Calculated properties

Within r2SCAN, monoclinic Hf2Ta2C3 (space group C2/m) is found to have an adsorption energy of O by r2SCAN of -3.521 eV.
the trigonal HfTaN (01-11) surface (space group P3m1) was studied in r2SCAN, where its adsorption energy of O by r2SCAN equals -3.491 eV.
The (112) surface of LaAg2Al2 (space group P4/nmm) (slab: large) was studied in r2SCAN, where its adsorption energy of O by r2SCAN equals -2.402 eV.
the FeSi-type manganese silicide (100) surface was studied in r2SCAN, where its adsorption energy of O by r2SCAN equals -0.819 eV.